[HSE06 ΔSCF on r2SCAN geometries] baddeleyite-type hafnia, defect pair of substitutional fluorine on the oxygen site and substitutional zirconium on the hafnium site, charge +1, on the O site with 3 Hf at 2.04 to 2.14 Å, atom: Zr with 6 O at 2.04 to 2.22 Å and 1 F at 2.30 Å, part of the defect (remark: such values missed their lab check, which had only other elements): Zr 3d core-level binding energy shift relative to substitutional Zr on the Hf site in charge state 0 = 0.45 eV
[LAK ΔSCF on r2SCAN geometries] o-phase Hf0.5Zr0.5O2 MIM stack with TiN(111) as both electrodes, Zr atom (bonded to 5 O at 2.17 to 2.34 Å; bonded to the added O; 2.5 Å into the orthorhombic Hf0.5Zr0.5O2 from the electrode's outer plane that the polarization points towards) at interstitial O (1.4 Å outside the electrode's outer plane that the polarization points towards) in a stack (remark: atoms' shifts narrowly missed their lab check; one small model of the interface; the stack's own moments are left out; without the defect, a final state screened by an electron from the metal, up to 1 eV under the poorly screened one): Zr 3d binding energy shift with respect to the same atom without the defect = 0.32 eV
[PBEsol ΔSCF on r2SCAN geometries] amorphous ZrO2 between TiN(001) electrodes with 5.2 more O per nm², Zr atom (bonded to 5 O at 2.05 to 2.18 Å and 1 N at 2.72 Å; 2.4 Å from the defect's centre; 2.7 Å into the amorphous ZrO2 from the electrode's outer plane) at an O vacancy (1.9 Å into the amorphous ZrO2 from the electrode's outer plane) in a stack (remark: atoms' shifts narrowly missed their lab check; one small model of the interface; a lower structure may be missing; a final state screened by an electron from the metal, up to 1 eV under the poorly screened one): Zr 3d binding energy shift with respect to the same atom without the defect = -0.36 eV, Zr 3d core-level shift in the initial-state approximation, with respect to the same atom in the absence of the defect = 0.21 eV, final-state relaxation contribution to the Zr 3d BE shift vs. the same atom with no defect = -0.57 eV
[r2SCAN ΔSCF on HSE06 geometries] bilayer of a-Hf0.5Zr0.5O2 on top of a-SiO2, Zr atom (bonded to 5 O at 1.97 to 2.81 Å; 3.9 Å from the defect's centre; 2.3 Å into the amorphous Hf0.5Zr0.5O2 from the interface) at an O vacancy (charge -2; 5.6 Å into the amorphous Hf0.5Zr0.5O2 from the interface) in a stack (remark: atoms' shifts narrowly missed their lab check; one small model of the interface; includes a wider rearrangement of the stack): Zr 3d binding energy shift relative to the average inside the defect-free amorphous Hf0.5Zr0.5O2 = -2.10 eV
[PBEsol ΔSCF on r2SCAN geometries] wurtzite aluminum nitride [P63mc, no. 186], defect pair of substitutional titanium on the aluminum site and substitutional zirconium on the aluminum site, charge -2, atom: Zr with 5 N at 2.09 to 2.62 Å and 1 Ti at 2.60 Å, part of the defect (remark: such values missed their lab check, which had only other elements): Zr 3d core-level binding energy shift relative to substitutional Zr on the Al site in charge state +1 = -4.39 eV